Relaxed structures from a DFT study of interstitial B at the metastable form of the Σ5 (310)[001] symmetric tilt grain boundary in θ-CuAl2

They can include metastable forms and reference structures, such as a clean host or a free molecule. Learned potentials proposed many of the starting structures, and made any amorphous part.

A slab (112 Al, 1 B and 56 Cu atoms), relaxed in r2SCAN with the first 24 atoms held:
169
Lattice="9.5995 0 0 -2.3999 9.4891 0 0 0 39.15" pbc="T T F"
Al 1.202 6.825 18.48
Al 6.001 6.825 18.48
Al 1.202 3.579 18.765
Al 6.001 3.579 18.765
Cu 0.028 1.049 19.015
Cu 2.376 1.049 19.015
Cu 4.827 1.049 19.015
Cu 7.175 1.049 19.015
Al -1.198 5.928 19.406
Al 3.602 5.928 19.406
Al 3.602 2.924 19.927
Al 8.401 2.924 19.927
Al -1.198 8.62 20.423
Al 3.602 8.62 20.423
Al 1.202 2.212 21.069
Al 6.001 2.212 21.069
Al 3.602 0.432 21.234
Al 8.401 0.432 21.234
Cu 0.023 4.559 21.152
Cu 2.381 4.559 21.152
Cu 4.822 4.559 21.152
Cu 7.181 4.559 21.152
Al 1.202 6.794 21.172
Al 6.001 6.794 21.172
Al -1.21 6.894 6.511
Al 3.589 6.893 6.511
Al 1.189 7.229 7.51
Al 5.988 7.229 7.507
Cu 7.189 5.013 7.65
Cu -0.01 5.013 7.654
Cu 2.39 5.013 7.651
Cu 4.79 5.012 7.653
Al 1.19 2.91 8.123
Al 5.99 2.909 8.122
Al -1.197 8.995 8.1
Al 3.601 8.995 8.099
Al 3.59 3.431 9.231
Al 8.389 3.431 9.231
Al -1.21 6.536 9.285
Al 3.591 6.537 9.284
Cu -0.004 1.212 9.484
Cu 2.391 1.215 9.486
Cu 4.796 1.212 9.484
Cu 7.191 1.214 9.485
Al 1.193 8.519 9.84
Al 5.993 8.518 9.839
Al 1.193 5.282 9.906
Al 5.993 5.281 9.905
Al 1.192 2.845 11.063
Al 5.992 2.844 11.063
Al -1.209 9.161 11.144
Al 3.591 9.161 11.142
Cu -0.007 6.917 11.445
Cu 2.393 6.916 11.447
Cu 4.793 6.916 11.445
Cu 7.193 6.915 11.447
Al 3.595 4.649 11.647
Al 8.396 4.649 11.648
Al 3.595 1.507 11.716
Al 8.395 1.506 11.716
Al 1.193 8.571 12.939
Al 5.994 8.571 12.939
Al 1.191 5.341 13.037
Al 5.991 5.34 13.038
Cu -0.005 3.111 13.312
Cu 2.39 3.113 13.309
Cu 4.795 3.111 13.312
Cu 7.19 3.112 13.31
Al 1.195 0.871 13.553
Al 5.995 0.87 13.552
Al -1.202 7.139 13.665
Al 3.597 7.139 13.665
Al 3.59 1.517 14.884
Al 8.391 1.517 14.884
Al 3.595 4.733 14.898
Al 8.396 4.733 14.896
Cu -0.009 8.787 15.168
Cu 2.403 8.788 15.165
Cu 4.791 8.787 15.167
Cu 7.203 8.788 15.166
Al 1.2 6.546 15.449
Al 6 6.546 15.45
Al 1.199 3.38 15.56
Al 5.999 3.38 15.561
Al 1.2 0.954 16.745
Al 6 0.954 16.745
Al -1.203 7.306 16.877
Al 3.597 7.304 16.873
Cu -0.006 5.031 17.147
Cu 2.407 5.032 17.148
Cu 4.794 5.031 17.147
Cu 7.207 5.032 17.148
Al 3.605 2.717 17.242
Al 8.403 2.716 17.242
Al 1.201 9.152 17.33
Al 6.001 9.153 17.33
Al 3.604 2.854 22.688
Al 8.398 2.854 22.689
Al -1.197 6.1 22.702
Al 3.602 6.103 22.697
Cu 0.001 8.318 22.802
Cu 2.401 8.315 22.796
Cu 4.8 8.32 22.794
Cu 7.202 8.317 22.802
Al 1.199 0.985 23.331
Al 5.998 0.983 23.335
Al 1.198 4.258 23.367
Al 5.999 4.266 23.367
Al 3.602 0.329 24.538
Al 8.4 0.332 24.537
Al 1.2 6.718 24.455
Al 6 6.727 24.452
Cu -0.001 2.59 24.874
Cu 2.402 2.585 24.878
Cu 4.798 2.594 24.877
Cu 7.202 2.599 24.882
Al -1.204 4.849 25.105
Al 3.587 4.845 25.098
Al -1.203 8.047 25.106
Al 3.595 8.041 25.101
Al 1.201 0.941 26.408
Al 6.01 0.94 26.382
Al 1.194 4.171 26.475
Al 5.987 4.186 26.474
Cu -0.01 6.418 26.702
Cu 2.391 6.402 26.71
Cu 4.79 6.423 26.695
Cu 7.192 6.435 26.712
Al 1.179 8.643 26.956
Al 6.014 8.673 26.975
Al 3.6 2.33 27.099
Al 8.413 2.337 27.103
Al 3.588 4.758 28.282
Al 8.384 4.784 28.256
Al 3.6 7.979 28.298
Al -1.204 7.957 28.367
Cu 4.801 0.679 28.591
Cu 7.201 0.715 28.613
Cu 0.018 0.714 28.675
Cu 2.393 0.695 28.652
Al 1.183 2.955 28.886
Al 6.015 2.965 28.852
Al 1.2 6.046 28.948
Al 5.968 6.128 28.931
Al 1.186 8.496 30.103
Al 5.975 8.578 30.142
Al 3.703 2.252 30.151
Al 8.356 2.311 30.215
Cu -0.041 4.535 30.474
Cu 4.789 4.505 30.508
Cu 7.182 4.529 30.493
Al 3.523 6.729 30.611
Cu 2.375 4.341 30.671
Al -1.213 6.746 30.774
Al 5.994 0.334 30.86
Al 1.208 0.672 31.045
B 2.354 2.356 31.858
Al 6.012 6.173 31.913
Al 6.106 2.793 31.96
Al 1.107 6.085 32.028
Al 0.403 3.04 32.349
Cu -0.013 8.326 32.297
Cu 7.188 8.359 32.298
Cu 2.362 8.202 32.379
Cu 4.781 8.214 32.394
Al 3.843 0.957 32.593
Al 8.249 0.971 32.626
Al 3.712 3.726 32.805
Al 3.557 6.26 33.327

A slab (112 Al and 56 Cu atoms), relaxed in r2SCAN with the first 24 atoms held:
168
Lattice="9.5995 0 0 -2.3999 9.4891 0 0 0 39.15" pbc="T T F"
Al 1.202 6.825 18.48
Al 6.001 6.825 18.48
Al 1.202 3.579 18.765
Al 6.001 3.579 18.765
Cu 0.028 1.049 19.015
Cu 2.376 1.049 19.015
Cu 4.827 1.049 19.015
Cu 7.175 1.049 19.015
Al -1.198 5.928 19.406
Al 3.602 5.928 19.406
Al 3.602 2.924 19.927
Al 8.401 2.924 19.927
Al -1.198 8.62 20.423
Al 3.602 8.62 20.423
Al 1.202 2.212 21.069
Al 6.001 2.212 21.069
Al 3.602 0.432 21.234
Al 8.401 0.432 21.234
Cu 0.023 4.559 21.152
Cu 2.381 4.559 21.152
Cu 4.822 4.559 21.152
Cu 7.181 4.559 21.152
Al 1.202 6.794 21.172
Al 6.001 6.794 21.172
Al -1.21 6.896 6.513
Al 3.59 6.896 6.513
Al 1.19 7.231 7.51
Al 5.989 7.231 7.51
Cu -0.01 5.015 7.654
Cu 2.391 5.015 7.651
Cu 4.79 5.014 7.653
Cu 7.19 5.014 7.651
Al 1.191 2.911 8.123
Al 5.99 2.911 8.121
Al -1.198 8.998 8.1
Al 3.601 8.998 8.1
Al 3.591 3.432 9.23
Al 8.39 3.433 9.231
Al -1.209 6.538 9.286
Al 3.592 6.539 9.285
Cu -0.004 1.214 9.485
Cu 2.391 1.216 9.485
Cu 4.796 1.214 9.483
Cu 7.191 1.216 9.486
Al 1.194 8.521 9.841
Al 5.993 8.52 9.841
Al 1.194 5.284 9.906
Al 5.994 5.283 9.906
Al 1.192 2.847 11.063
Al 5.992 2.846 11.063
Al -1.209 9.163 11.144
Al 3.591 9.163 11.143
Cu -0.006 6.918 11.446
Cu 2.394 6.917 11.447
Cu 4.793 6.917 11.446
Cu 7.194 6.917 11.449
Al 3.595 4.65 11.647
Al 8.396 4.65 11.648
Al 3.595 1.509 11.715
Al 8.395 1.508 11.716
Al 1.195 8.573 12.938
Al 5.995 8.573 12.939
Al 1.192 5.341 13.037
Al 5.991 5.341 13.038
Cu -0.005 3.112 13.312
Cu 2.39 3.114 13.309
Cu 4.795 3.112 13.312
Cu 7.189 3.113 13.311
Al 1.195 0.872 13.553
Al 5.994 0.871 13.552
Al -1.201 7.139 13.666
Al 3.598 7.139 13.665
Al 3.59 1.518 14.884
Al 8.391 1.517 14.884
Al 3.595 4.734 14.897
Al 8.395 4.733 14.898
Cu -0.009 8.789 15.167
Cu 2.403 8.788 15.165
Cu 4.791 8.788 15.167
Cu 7.203 8.788 15.167
Al 1.201 6.547 15.449
Al 6 6.546 15.45
Al 1.199 3.381 15.56
Al 5.999 3.381 15.561
Al 1.201 0.956 16.744
Al 6 0.954 16.745
Al -1.201 7.306 16.875
Al 3.598 7.304 16.874
Cu -0.005 5.031 17.147
Cu 2.408 5.032 17.149
Cu 4.795 5.031 17.146
Al 3.606 2.717 17.241
Al 8.403 2.716 17.242
Cu 7.209 5.032 17.152
Al 1.201 9.153 17.329
Al 6.001 9.153 17.33
Al 3.602 2.855 22.688
Al 8.4 2.857 22.691
Al -1.196 6.1 22.704
Al 3.603 6.104 22.698
Cu 0.001 8.317 22.797
Cu 2.402 8.32 22.792
Cu 4.801 8.32 22.794
Cu 7.202 8.318 22.796
Al 1.198 0.986 23.333
Al 6 0.988 23.335
Al 1.197 4.261 23.367
Al 5.998 4.272 23.368
Al 1.204 6.719 24.447
Al 3.601 0.335 24.532
Al 8.399 0.336 24.532
Al 6.003 6.728 24.456
Cu -0.002 2.594 24.882
Cu 2.402 2.593 24.875
Cu 4.798 2.601 24.878
Cu 7.2 2.605 24.882
Al -1.201 4.852 25.113
Al 3.596 4.85 25.098
Al -1.199 8.04 25.096
Al 3.599 8.044 25.095
Al 1.204 0.934 26.383
Al 6.007 0.94 26.377
Al 1.205 4.171 26.49
Al 5.996 4.184 26.49
Cu -0.001 6.422 26.707
Cu 2.399 6.416 26.692
Cu 4.804 6.427 26.703
Cu 7.205 6.435 26.721
Al 1.187 8.651 26.955
Al 6.015 8.666 26.962
Al 3.596 2.344 27.099
Al 8.409 2.349 27.108
Al -1.19 4.787 28.283
Al 3.609 4.779 28.261
Al 3.605 8.003 28.278
Al -1.194 7.941 28.402
Cu 0.009 0.7 28.624
Cu 2.402 0.687 28.611
Cu 4.803 0.709 28.593
Cu 7.205 0.719 28.61
Al 1.212 2.939 28.898
Al 6.004 2.947 28.883
Al 1.212 6.107 28.937
Al 5.998 6.115 28.953
Al 1.227 8.535 30.12
Al 3.613 2.241 30.218
Al 8.411 2.308 30.224
Al 5.984 8.578 30.151
Cu 0.011 4.495 30.514
Cu 2.429 4.486 30.534
Cu 4.799 4.475 30.534
Cu 7.208 4.491 30.511
Al 3.602 6.779 30.583
Al -1.189 6.695 30.82
Al 5.98 0.331 30.851
Al 1.216 0.371 30.862
Al 6.086 2.754 31.95
Al 1.195 6.134 31.94
Al 6.017 6.115 31.945
Al 1.152 2.792 31.956
Cu 0.015 8.29 32.34
Cu 7.205 8.26 32.341
Cu 2.398 8.228 32.402
Cu 4.807 8.206 32.394
Al 8.374 0.918 32.536
Al 3.643 0.96 32.599
Al 3.624 3.663 32.785
Al 3.595 6.233 33.298

A slab (112 Al and 56 Cu atoms), relaxed in r2SCAN with the first 24 atoms held:
168
Lattice="9.5995 0 0 -2.3999 9.4891 0 0 0 39.15" pbc="T T F"
Al 1.202 6.825 18.48
Al 6.001 6.825 18.48
Al 1.202 3.579 18.765
Al 6.001 3.579 18.765
Cu 0.028 1.049 19.015
Cu 2.376 1.049 19.015
Cu 4.827 1.049 19.015
Cu 7.175 1.049 19.015
Al -1.198 5.928 19.406
Al 3.602 5.928 19.406
Al 3.602 2.924 19.927
Al 8.401 2.924 19.927
Al -1.198 8.62 20.423
Al 3.602 8.62 20.423
Al 1.202 2.212 21.069
Al 6.001 2.212 21.069
Al 3.602 0.432 21.234
Al 8.401 0.432 21.234
Cu 0.023 4.559 21.152
Cu 2.381 4.559 21.152
Cu 4.822 4.559 21.152
Cu 7.181 4.559 21.152
Al 1.202 6.794 21.172
Al 6.001 6.794 21.172
Al -1.212 6.898 6.513
Al 3.588 6.898 6.513
Al 1.188 7.233 7.511
Al 5.987 7.233 7.511
Cu -0.011 5.017 7.655
Cu 2.389 5.017 7.651
Cu 4.788 5.017 7.655
Cu 7.188 5.017 7.651
Al 1.188 2.914 8.123
Al 5.988 2.914 8.123
Al -1.2 9 8.101
Al 3.6 9 8.101
Al 3.588 3.435 9.231
Al 8.388 3.435 9.231
Al -1.21 6.54 9.286
Al 3.589 6.54 9.286
Cu -0.006 1.216 9.485
Cu 2.389 1.219 9.485
Cu 4.794 1.216 9.485
Cu 7.189 1.219 9.485
Al 1.191 8.523 9.841
Al 5.991 8.523 9.841
Al 1.192 5.285 9.906
Al 5.991 5.285 9.906
Al 1.19 2.848 11.063
Al 5.99 2.848 11.063
Al -1.211 9.164 11.143
Al 3.589 9.164 11.143
Cu -0.008 6.92 11.446
Cu 2.392 6.919 11.448
Cu 4.791 6.92 11.446
Cu 7.192 6.919 11.448
Al 3.594 4.652 11.648
Al 8.394 4.652 11.648
Al 3.593 1.51 11.716
Al 8.393 1.51 11.716
Al 1.193 8.575 12.939
Al 5.992 8.575 12.939
Al 1.189 5.342 13.037
Al 5.989 5.342 13.037
Cu -0.007 3.113 13.313
Cu 2.388 3.114 13.309
Cu 4.793 3.112 13.313
Cu 7.188 3.114 13.31
Al 1.193 0.872 13.552
Al 5.993 0.872 13.552
Al -1.203 7.141 13.666
Al 3.596 7.142 13.666
Al 3.588 1.519 14.885
Al 8.388 1.519 14.885
Al 3.594 4.734 14.897
Al 8.394 4.734 14.897
Cu -0.01 8.789 15.168
Cu 2.402 8.79 15.166
Cu 4.789 8.789 15.168
Cu 7.202 8.79 15.166
Al 1.199 6.547 15.449
Al 5.999 6.547 15.449
Al 1.198 3.381 15.56
Al 5.998 3.381 15.56
Al 1.2 0.956 16.745
Al 6 0.956 16.745
Al -1.203 7.305 16.874
Al 3.596 7.305 16.874
Cu -0.005 5.032 17.146
Cu 2.407 5.032 17.148
Cu 4.795 5.032 17.146
Cu 7.207 5.032 17.148
Al 3.605 2.717 17.242
Al 8.405 2.717 17.243
Al 1.2 9.153 17.33
Al 6 9.153 17.33
Al 3.602 2.856 22.685
Al 8.402 2.856 22.685
Al -1.195 6.097 22.709
Al 3.604 6.097 22.709
Cu 0.002 8.315 22.8
Cu 2.402 8.314 22.799
Cu 4.802 8.315 22.8
Cu 7.202 8.314 22.799
Al 1.2 0.981 23.332
Al 5.999 0.981 23.332
Al 1.198 4.269 23.367
Al 5.998 4.269 23.367
Al 3.601 0.331 24.541
Al 8.401 0.331 24.541
Al 1.202 6.723 24.466
Al 6.002 6.723 24.466
Cu -0.001 2.596 24.87
Cu 2.401 2.598 24.87
Cu 4.799 2.596 24.87
Cu 7.2 2.597 24.87
Al -1.203 4.852 25.119
Al 3.597 4.853 25.119
Al -1.201 8.042 25.105
Al 3.599 8.042 25.105
Al 1.204 0.942 26.384
Al 6.003 0.942 26.384
Al 1.198 4.175 26.488
Al 5.998 4.175 26.488
Cu -0.002 6.426 26.724
Cu 2.4 6.427 26.727
Cu 4.798 6.426 26.724
Cu 7.199 6.428 26.727
Al 1.197 8.659 26.97
Al 5.997 8.659 26.97
Al 3.602 2.34 27.085
Al 8.402 2.34 27.085
Al -1.2 4.767 28.263
Al 3.6 4.767 28.263
Al -1.196 7.963 28.38
Al 3.603 7.963 28.379
Cu 0.005 0.707 28.608
Cu 2.399 0.709 28.608
Cu 4.805 0.707 28.608
Cu 7.198 0.709 28.608
Al 1.198 2.946 28.88
Al 5.998 2.946 28.881
Al 1.197 6.122 28.97
Al 5.997 6.122 28.971
Al 1.203 8.573 30.133
Al 6.002 8.573 30.133
Al 3.599 2.266 30.178
Al 8.399 2.266 30.178
Cu -0.006 4.493 30.513
Cu 2.404 4.493 30.514
Cu 4.794 4.493 30.514
Cu 7.204 4.493 30.515
Al -1.203 6.726 30.802
Al 3.597 6.726 30.801
Al 1.2 0.367 30.868
Al 6 0.367 30.868
Al 1.202 2.792 32.009
Al 6.002 2.792 32.01
Al 1.199 6.125 31.966
Al 5.998 6.125 31.967
Cu 0.009 8.26 32.36
Cu 2.388 8.26 32.36
Cu 4.809 8.26 32.36
Cu 7.188 8.26 32.36
Al 3.6 0.941 32.567
Al 8.4 0.941 32.566
Al 3.602 3.661 32.63
Al 8.402 3.662 32.63

A slab (112 Al, 1 B and 56 Cu atoms), relaxed in r2SCAN with the first 24 atoms held:
169
Lattice="9.5995 0 0 -2.3999 9.4891 0 0 0 39.15" pbc="T T F"
Al 1.202 6.825 18.48
Al 6.001 6.825 18.48
Al 1.202 3.579 18.765
Al 6.001 3.579 18.765
Cu 0.028 1.049 19.015
Cu 2.376 1.049 19.015
Cu 4.827 1.049 19.015
Cu 7.175 1.049 19.015
Al -1.198 5.928 19.406
Al 3.602 5.928 19.406
Al 3.602 2.924 19.927
Al 8.401 2.924 19.927
Al -1.198 8.62 20.423
Al 3.602 8.62 20.423
Al 1.202 2.212 21.069
Al 6.001 2.212 21.069
Al 3.602 0.432 21.234
Al 8.401 0.432 21.234
Cu 0.023 4.559 21.152
Cu 2.381 4.559 21.152
Cu 4.822 4.559 21.152
Cu 7.181 4.559 21.152
Al 1.202 6.794 21.172
Al 6.001 6.794 21.172
Al -1.118 6.856 6.414
Al 3.702 7.125 6.684
Al 6.213 7.183 7.46
Al 1.166 7.294 7.462
Cu 7.217 4.97 7.62
Cu 0.025 5.04 7.665
Cu 4.815 5.069 7.66
Cu 2.433 5.158 7.698
Al 2.87 9.393 7.764
Al 5.917 2.885 8.056
Al 1.228 2.984 8.139
Al -1.092 9.005 8.076
B 4.722 8.467 8.204
Cu 7.148 0.988 9.225
Al 8.342 3.353 9.151
Al 3.594 3.536 9.276
Al -1.189 6.523 9.263
Al 3.639 6.758 9.293
Cu -0.008 1.217 9.444
Cu 2.369 1.282 9.502
Cu 4.74 1.319 9.595
Al 1.242 5.325 9.911
Al 5.993 5.255 9.895
Al 6.09 8.482 9.87
Al 1.169 8.569 9.867
Al 6.013 2.814 11.043
Al 1.156 2.867 11.061
Al -1.199 9.191 11.149
Al 3.591 9.216 11.164
Cu 0 6.928 11.431
Cu 7.209 6.887 11.433
Cu 2.41 6.968 11.433
Cu 4.813 6.926 11.468
Al 8.374 1.492 11.643
Al 8.393 4.614 11.596
Al 3.597 4.695 11.697
Al 3.565 1.529 11.763
Al 6.009 8.582 12.933
Al 1.184 5.359 13.026
Al 1.203 8.576 12.953
Al 6.012 5.338 13.053
Cu -0.019 3.113 13.3
Cu 2.378 3.133 13.308
Cu 4.787 3.132 13.324
Cu 7.186 3.095 13.279
Al 1.185 0.885 13.558
Al 5.981 0.888 13.578
Al -1.193 7.141 13.655
Al 3.597 7.156 13.663
Al 3.583 1.53 14.892
Al 8.387 1.526 14.889
Al 3.59 4.747 14.901
Al 8.392 4.735 14.886
Cu -0.008 8.79 15.165
Cu 2.404 8.796 15.182
Cu 4.795 8.792 15.161
Cu 7.206 8.789 15.159
Al 1.201 6.548 15.447
Al 6.005 6.546 15.454
Al 1.194 3.382 15.557
Al 5.997 3.389 15.551
Al 1.201 0.962 16.741
Al 6 0.961 16.745
Al -1.203 7.3 16.866
Al 3.601 7.301 16.865
Cu -0.007 5.034 17.146
Cu 2.406 5.032 17.144
Cu 7.207 5.029 17.146
Al 3.604 2.72 17.246
Al 8.405 2.72 17.244
Cu 4.793 5.035 17.153
Al 1.198 9.153 17.334
Al 6.003 9.157 17.327
Al 3.601 2.857 22.685
Al 8.402 2.857 22.685
Al -1.195 6.096 22.71
Al 3.603 6.097 22.71
Cu 0.003 8.315 22.8
Cu 2.403 8.314 22.797
Cu 4.802 8.315 22.801
Cu 7.203 8.314 22.797
Al 1.201 0.981 23.331
Al 6 0.981 23.332
Al 1.198 4.271 23.368
Al 5.998 4.27 23.367
Al 3.602 0.331 24.539
Al 8.402 0.331 24.54
Al 1.203 6.724 24.467
Al 6.003 6.723 24.466
Cu 0 2.596 24.871
Cu 2.401 2.598 24.871
Cu 4.8 2.596 24.871
Cu 7.201 2.598 24.871
Al -1.202 4.853 25.12
Al 3.597 4.853 25.12
Al -1.199 8.041 25.105
Al 3.6 8.041 25.105
Al 1.204 0.94 26.384
Al 6.005 0.941 26.383
Al 1.199 4.176 26.489
Al 5.998 4.175 26.49
Cu -0.001 6.425 26.725
Cu 2.401 6.428 26.728
Cu 4.799 6.426 26.724
Cu 7.2 6.427 26.729
Al 1.198 8.658 26.968
Al 5.999 8.658 26.97
Al 3.603 2.341 27.085
Al 8.402 2.34 27.085
Al -1.198 4.766 28.264
Al 3.601 4.767 28.264
Al -1.195 7.964 28.38
Al 3.604 7.964 28.379
Cu 0.006 0.707 28.608
Cu 2.4 0.708 28.608
Cu 4.806 0.707 28.608
Cu 7.199 0.708 28.608
Al 1.199 2.946 28.881
Al 6 2.945 28.882
Al 1.198 6.122 28.972
Al 5.998 6.122 28.972
Al 1.205 8.573 30.134
Al 6.004 8.574 30.134
Al 3.601 2.264 30.18
Al 8.4 2.264 30.181
Cu -0.005 4.492 30.515
Cu 2.405 4.492 30.515
Cu 4.795 4.492 30.514
Cu 7.205 4.492 30.516
Al -1.201 6.725 30.802
Al 3.599 6.726 30.802
Al 1.202 0.366 30.868
Al 6.002 0.366 30.868
Al 1.205 2.791 32.01
Al 6.004 2.791 32.01
Al 1.2 6.125 31.967
Al 6 6.125 31.967
Cu 0.011 8.26 32.36
Cu 2.39 8.259 32.361
Cu 4.811 8.26 32.361
Cu 7.19 8.259 32.361
Al 3.604 0.94 32.569
Al 8.403 0.94 32.57
Al 3.604 3.662 32.631
Al 8.404 3.66 32.631
